Relaxed structures from a DFT study of these cases:
- a 2-atom Sb cluster on β-Si3N4(10-10) with 4.5 NH2 and 4.5 NH per nm²
- a single Sb adatom on β-Si3N4(10-10) with 4.5 NH2 and 4.5 NH per nm²
- a 3-atom Sb cluster on β-Si3N4(10-10) with 4.5 NH2 and 4.5 NH per nm²
- a 4-atom Sb cluster on β-Si3N4(10-10) with 4.5 NH2 and 4.5 NH per nm²
- a 5-atom Sb cluster on β-Si3N4(10-10) with 4.5 NH2 and 4.5 NH per nm²
- a 6-atom Sb cluster on β-Si3N4(10-10) with 4.5 NH2 and 4.5 NH per nm²

They can include metastable forms and reference structures, such as a clean host or a free molecule. Learned potentials proposed many of the starting structures, and made any amorphous part.

A slab (H30N54Sb6Si36), relaxed in PBEsol with the first 48 atoms held:
126
Lattice="11.5584 0 0 -1.5723 11.451 0 0 0 27.6" pbc="T T F"
H 10.956 0.417 2
H 8.768 2.326 2
H 6.58 4.234 2
H 4.391 6.142 2
H 2.203 8.051 2
H 0.014 9.96 2
H 4.838 0.961 3.159
H 2.649 2.87 3.159
H 0.461 4.778 3.159
H 9.831 6.686 3.159
H 7.642 8.595 3.159
H 5.454 10.504 3.159
Si 10.872 0.317 3.477
Si 8.683 2.225 3.477
Si 6.495 4.134 3.477
Si 4.306 6.042 3.477
Si 2.118 7.951 3.477
Si -0.071 9.859 3.477
N 5.232 0.477 3.956
N 9.247 0.663 3.975
N 3.044 2.386 3.956
N 7.058 2.571 3.975
N 0.855 4.294 3.956
N 4.87 4.48 3.975
N 10.225 6.203 3.956
N 2.681 6.388 3.975
N 8.037 8.111 3.956
N 0.493 8.297 3.975
N 5.848 10.02 3.956
N 9.863 10.205 3.975
N 0.355 1.511 4.179
N 9.725 3.42 4.179
N 7.536 5.328 4.179
N 5.348 7.237 4.179
N 3.159 9.145 4.179
N 0.971 11.054 4.179
Si 1.998 1.186 4.629
Si -0.19 3.095 4.629
Si 9.18 5.004 4.629
Si 6.991 6.912 4.629
Si 4.803 8.82 4.629
Si 2.614 10.729 4.629
Si 6.138 1.516 4.997
Si 3.95 3.425 4.997
Si 1.761 5.333 4.997
Si -0.427 7.242 4.997
Si 8.943 9.15 4.997
Si 6.754 11.059 4.997
N 7.251 0.6 5.95
N 5.063 2.509 5.95
N 2.874 4.418 5.952
N 0.689 6.329 5.95
N 10.057 8.235 5.953
N 7.869 10.144 5.951
N 2.131 1.274 6.364
N -0.061 3.178 6.365
N 9.309 5.086 6.366
N 7.122 6.993 6.365
N 4.936 8.903 6.365
N 2.746 10.814 6.364
Si 3.248 0.352 7.321
Si 1.055 2.256 7.322
Si 10.425 4.164 7.325
Si 8.238 6.071 7.326
Si 6.051 7.981 7.323
Si 3.865 9.894 7.32
Si 7.373 0.73 7.681
Si 5.186 2.638 7.681
Si 2.999 4.545 7.682
Si 0.807 6.453 7.682
Si 10.178 8.361 7.684
Si 7.989 10.27 7.683
N 9.009 0.397 8.153
N 6.822 2.309 8.15
N 4.633 4.214 8.158
N 2.443 6.12 8.162
N 0.256 8.029 8.164
N 9.624 9.937 8.167
N 4.153 1.418 8.335
N 1.961 3.326 8.334
N -0.221 5.229 8.339
N 9.144 7.142 8.334
N 6.953 9.052 8.338
N 4.768 10.96 8.337
N 0.165 1.218 8.396
N 9.536 3.123 8.398
N 7.349 5.033 8.403
N 5.159 6.939 8.394
N 2.969 8.846 8.382
N 0.779 10.761 8.386
Si 10.09 1.545 8.878
Si 7.905 3.453 8.884
Si 5.717 5.362 8.881
Si 3.529 7.273 8.87
Si 1.342 9.187 8.865
Si -0.851 11.093 8.876
H 4.596 0.915 9.11
H 2.388 2.835 9.126
H 0.266 4.694 9.066
H 9.55 6.668 9.146
H 7.408 8.541 9.101
H 5.226 10.447 9.096
N 10.018 1.26 10.588
N 7.826 3.16 10.59
N 5.646 5.091 10.593
N 3.455 7.024 10.589
N 1.278 8.956 10.59
N -0.904 10.838 10.595
H 9.078 1.489 10.943
H 0.364 9.304 10.932
H 9.717 11.089 10.948
H 6.902 3.422 10.959
H 4.721 5.343 10.967
H 2.548 7.345 10.96
H 10.69 1.814 11.13
H 8.545 3.638 11.144
H 6.359 5.598 11.123
H 4.192 7.505 11.109
H 2.008 9.475 11.088
H -0.229 11.422 11.099
Sb -0.506 6.279 12.122
Sb 1.571 4.303 12.231
Sb 9.573 4.63 13.881
Sb -0.057 2.802 13.988
Sb 0.95 7.719 14.075
Sb 2.846 5.872 14.205

A slab (H30N54Sb6Si36), relaxed in rev-vdW-DF2 with the first 48 atoms held:
126
Lattice="11.5584 0 0 -1.5723 11.451 0 0 0 27.6" pbc="T T F"
H 10.956 0.417 2
H 8.768 2.326 2
H 6.58 4.234 2
H 4.391 6.142 2
H 2.203 8.051 2
H 0.014 9.96 2
H 4.838 0.961 3.159
H 2.649 2.87 3.159
H 0.461 4.778 3.159
H 9.831 6.686 3.159
H 7.642 8.595 3.159
H 5.454 10.504 3.159
Si 10.872 0.317 3.477
Si 8.683 2.225 3.477
Si 6.495 4.134 3.477
Si 4.306 6.042 3.477
Si 2.118 7.951 3.477
Si -0.071 9.859 3.477
N 5.232 0.477 3.956
N 9.247 0.663 3.975
N 3.044 2.386 3.956
N 7.058 2.571 3.975
N 0.855 4.294 3.956
N 4.87 4.48 3.975
N 10.225 6.203 3.956
N 2.681 6.388 3.975
N 8.037 8.111 3.956
N 0.493 8.297 3.975
N 5.848 10.02 3.956
N 9.863 10.205 3.975
N 0.355 1.511 4.179
N 9.725 3.42 4.179
N 7.536 5.328 4.179
N 5.348 7.237 4.179
N 3.159 9.145 4.179
N 0.971 11.054 4.179
Si 1.998 1.186 4.629
Si -0.19 3.095 4.629
Si 9.18 5.004 4.629
Si 6.991 6.912 4.629
Si 4.803 8.82 4.629
Si 2.614 10.729 4.629
Si 6.138 1.516 4.997
Si 3.95 3.425 4.997
Si 1.761 5.333 4.997
Si -0.427 7.242 4.997
Si 8.943 9.15 4.997
Si 6.754 11.059 4.997
N 7.25 0.599 5.953
N 5.062 2.509 5.954
N 2.875 4.418 5.956
N 0.689 6.329 5.955
N 10.058 8.236 5.957
N 7.869 10.143 5.955
N 2.125 1.271 6.368
N -0.067 3.175 6.369
N 9.306 5.085 6.37
N 7.12 6.992 6.369
N 4.935 8.904 6.368
N 2.744 10.815 6.367
Si 3.254 0.362 7.329
Si 1.062 2.265 7.331
Si 10.431 4.173 7.334
Si 8.245 6.081 7.335
Si 6.06 7.992 7.331
Si 3.873 9.905 7.327
Si 7.387 0.746 7.684
Si 5.2 2.654 7.686
Si 3.012 4.561 7.688
Si 0.822 6.469 7.689
Si 10.192 8.378 7.691
Si 8.004 10.286 7.687
N 9.027 0.419 8.15
N 6.841 2.33 8.148
N 4.651 4.236 8.162
N 2.461 6.141 8.169
N 0.274 8.05 8.168
N 9.643 9.959 8.17
N 4.156 1.442 8.328
N 1.965 3.349 8.326
N -0.219 5.253 8.333
N 9.149 7.164 8.328
N 6.959 9.074 8.333
N 4.773 10.984 8.33
N 0.183 1.242 8.433
N 9.555 3.148 8.439
N 7.367 5.056 8.439
N 5.178 6.962 8.426
N 2.988 8.871 8.414
N 0.797 10.784 8.421
Si 10.1 1.56 8.899
Si 7.915 3.468 8.904
Si 5.729 5.38 8.902
Si 3.543 7.293 8.889
Si 1.355 9.204 8.886
Si -0.838 11.11 8.899
H 4.478 1.022 9.201
H 2.268 2.943 9.212
H 0.161 4.787 9.159
H 9.454 6.759 9.215
H 7.306 8.636 9.187
H 5.118 10.548 9.186
N 10.01 1.242 10.605
N 7.819 3.146 10.607
N 5.646 5.092 10.617
N 3.466 7.034 10.611
N 1.288 8.956 10.613
N -0.904 10.829 10.62
H 9.075 1.449 10.974
H 6.897 3.382 10.99
H 4.724 5.324 10.998
H 2.561 7.336 10.99
H 0.375 9.273 10.969
H 9.717 11.041 10.982
H 4.2 7.51 11.14
H 2.012 9.47 11.122
H 10.687 1.765 11.168
H 8.533 3.602 11.181
H 6.357 5.58 11.167
H -0.237 11.398 11.15
Sb -0.7 6.233 12.081
Sb 1.388 4.212 12.157
Sb 9.4 4.619 13.938
Sb -0.225 2.762 14.021
Sb 0.824 7.683 14.027
Sb 2.737 5.821 14.101

A slab (H30N54Sb6Si36), relaxed in PBEsol with the first 48 atoms held:
126
Lattice="11.5584 0 0 -1.5723 11.451 0 0 0 27.6" pbc="T T F"
H 10.956 0.417 2
H 8.768 2.326 2
H 6.58 4.234 2
H 4.391 6.142 2
H 2.203 8.051 2
H 0.014 9.96 2
H 4.838 0.961 3.159
H 2.649 2.87 3.159
H 0.461 4.778 3.159
H 9.831 6.686 3.159
H 7.642 8.595 3.159
H 5.454 10.504 3.159
Si 10.872 0.317 3.477
Si 8.683 2.225 3.477
Si 6.495 4.134 3.477
Si 4.306 6.042 3.477
Si 2.118 7.951 3.477
Si -0.071 9.859 3.477
N 5.232 0.477 3.956
N 9.247 0.663 3.975
N 3.044 2.386 3.956
N 7.058 2.571 3.975
N 0.855 4.294 3.956
N 4.87 4.48 3.975
N 10.225 6.203 3.956
N 2.681 6.388 3.975
N 8.037 8.111 3.956
N 0.493 8.297 3.975
N 5.848 10.02 3.956
N 9.863 10.205 3.975
N 0.355 1.511 4.179
N 9.725 3.42 4.179
N 7.536 5.328 4.179
N 5.348 7.237 4.179
N 3.159 9.145 4.179
N 0.971 11.054 4.179
Si 1.998 1.186 4.629
Si -0.19 3.095 4.629
Si 9.18 5.004 4.629
Si 6.991 6.912 4.629
Si 4.803 8.82 4.629
Si 2.614 10.729 4.629
Si 6.138 1.516 4.997
Si 3.95 3.425 4.997
Si 1.761 5.333 4.997
Si -0.427 7.242 4.997
Si 8.943 9.15 4.997
Si 6.754 11.059 4.997
N 10.059 8.238 5.95
N 7.254 0.603 5.953
N 5.066 2.512 5.952
N 2.878 4.421 5.951
N 0.688 6.329 5.951
N 7.872 10.148 5.95
N 2.129 1.269 6.366
N -0.058 3.178 6.365
N 9.311 5.085 6.364
N 7.119 6.992 6.363
N 4.932 8.903 6.364
N 2.743 10.81 6.365
Si 3.248 0.35 7.323
Si 1.062 2.261 7.323
Si 10.431 4.17 7.322
Si 8.24 6.074 7.319
Si 6.049 7.981 7.321
Si 3.863 9.891 7.324
Si 7.374 0.728 7.685
Si 5.186 2.64 7.685
Si 3 4.55 7.684
Si 0.811 6.456 7.683
Si 10.183 8.363 7.68
Si 7.991 10.27 7.681
N 9.01 0.395 8.166
N 6.821 2.304 8.17
N 4.635 4.217 8.166
N 2.445 6.125 8.163
N 0.258 8.033 8.161
N 9.626 9.938 8.163
N 4.146 1.424 8.338
N 1.964 3.33 8.338
N -0.223 5.237 8.334
N 9.146 7.144 8.321
N 6.957 9.05 8.324
N 4.76 10.967 8.33
N 0.169 1.219 8.396
N 9.537 3.128 8.391
N 7.35 5.038 8.395
N 5.161 6.946 8.399
N 2.974 8.854 8.401
N 0.784 10.762 8.398
Si 10.095 1.552 8.869
Si 7.905 3.462 8.872
Si 5.719 5.37 8.884
Si 3.529 7.275 8.883
Si 1.342 9.183 8.879
Si -0.848 11.091 8.87
H 4.593 0.918 9.108
H 2.424 2.817 9.097
H 0.219 4.734 9.109
H 9.547 6.668 9.134
H 7.396 8.557 9.11
H 5.151 10.503 9.158
N 10.012 1.33 10.599
N 7.848 3.211 10.594
N 5.663 5.107 10.597
N 3.462 7.003 10.593
N 1.273 8.925 10.593
N -0.927 10.845 10.593
H 9.108 1.724 10.924
H 6.904 3.434 10.945
H 4.744 5.385 10.975
H 2.528 7.235 10.96
H 0.359 9.217 10.967
H 9.706 11.127 10.954
H 10.758 1.829 11.092
H 8.501 3.82 11.098
H 6.387 5.609 11.125
H 4.149 7.54 11.134
H 2.005 9.417 11.114
H -0.221 11.377 11.11
Sb 8.609 8.089 11.85
Sb 6.582 10.076 11.779
Sb 6.3 7.809 13.527
Sb 9.475 0.077 13.883
Sb 9.952 9.554 13.937
Sb 7.656 9.266 15.613

A slab (H30N54Sb6Si36), relaxed in rev-vdW-DF2 with the first 48 atoms held:
126
Lattice="11.5584 0 0 -1.5723 11.451 0 0 0 27.6" pbc="T T F"
H 10.956 0.417 2
H 8.768 2.326 2
H 6.58 4.234 2
H 4.391 6.142 2
H 2.203 8.051 2
H 0.014 9.96 2
H 4.838 0.961 3.159
H 2.649 2.87 3.159
H 0.461 4.778 3.159
H 9.831 6.686 3.159
H 7.642 8.595 3.159
H 5.454 10.504 3.159
Si 10.872 0.317 3.477
Si 8.683 2.225 3.477
Si 6.495 4.134 3.477
Si 4.306 6.042 3.477
Si 2.118 7.951 3.477
Si -0.071 9.859 3.477
N 5.232 0.477 3.956
N 9.247 0.663 3.975
N 3.044 2.386 3.956
N 7.058 2.571 3.975
N 0.855 4.294 3.956
N 4.87 4.48 3.975
N 10.225 6.203 3.956
N 2.681 6.388 3.975
N 8.037 8.111 3.956
N 0.493 8.297 3.975
N 5.848 10.02 3.956
N 9.863 10.205 3.975
N 0.355 1.511 4.179
N 9.725 3.42 4.179
N 7.536 5.328 4.179
N 5.348 7.237 4.179
N 3.159 9.145 4.179
N 0.971 11.054 4.179
Si 1.998 1.186 4.629
Si -0.19 3.095 4.629
Si 9.18 5.004 4.629
Si 6.991 6.912 4.629
Si 4.803 8.82 4.629
Si 2.614 10.729 4.629
Si 6.138 1.516 4.997
Si 3.95 3.425 4.997
Si 1.761 5.333 4.997
Si -0.427 7.242 4.997
Si 8.943 9.15 4.997
Si 6.754 11.059 4.997
N 7.253 0.602 5.957
N 5.065 2.51 5.957
N 2.875 4.418 5.955
N 0.686 6.326 5.955
N 10.058 8.236 5.954
N 7.871 10.147 5.954
N 2.127 1.269 6.369
N -0.061 3.179 6.369
N 9.306 5.084 6.368
N 7.112 6.988 6.367
N 4.926 8.9 6.369
N 2.74 10.809 6.369
Si 3.253 0.358 7.332
Si 1.067 2.27 7.331
Si 10.435 4.178 7.331
Si 8.243 6.081 7.328
Si 6.053 7.987 7.33
Si 3.867 9.898 7.333
Si 7.387 0.742 7.69
Si 5.199 2.654 7.69
Si 3.012 4.564 7.688
Si 0.824 6.471 7.688
Si 10.195 8.377 7.685
Si 8.005 10.285 7.686
N 9.028 0.415 8.17
N 6.838 2.324 8.171
N 4.653 4.238 8.163
N 2.464 6.146 8.158
N 0.276 8.054 8.162
N 9.643 9.957 8.166
N 4.153 1.442 8.333
N 1.969 3.349 8.333
N -0.218 5.256 8.33
N 9.153 7.161 8.315
N 6.964 9.068 8.316
N 4.769 10.983 8.325
N 0.183 1.238 8.425
N 9.551 3.149 8.426
N 7.365 5.059 8.434
N 5.177 6.968 8.44
N 2.989 8.875 8.439
N 0.799 10.782 8.432
Si 10.107 1.568 8.893
Si 7.915 3.476 8.898
Si 5.728 5.384 8.909
Si 3.538 7.289 8.907
Si 1.352 9.198 8.905
Si -0.837 11.107 8.892
H 4.496 1.005 9.189
H 2.325 2.906 9.18
H 0.117 4.826 9.192
H 9.448 6.758 9.204
H 7.303 8.641 9.181
H 5.059 10.586 9.221
N 10.024 1.326 10.624
N 7.843 3.198 10.621
N 5.653 5.09 10.621
N 3.447 6.985 10.616
N 1.268 8.919 10.621
N -0.927 10.842 10.617
H 9.121 1.689 10.965
H 6.898 3.385 10.977
H 4.734 5.338 11.005
H 2.51 7.184 10.983
H 0.353 9.186 10.999
H 9.707 11.105 10.98
H 10.764 1.821 11.131
H 8.486 3.792 11.152
H 6.372 5.568 11.172
H 4.12 7.511 11.181
H 1.993 9.394 11.163
H -0.226 11.364 11.151
Sb 6.481 10.023 11.839
Sb 8.537 8.021 11.892
Sb 6.225 7.738 13.61
Sb 9.414 0.043 13.944
Sb 9.912 9.501 13.986
Sb 7.611 9.217 15.7
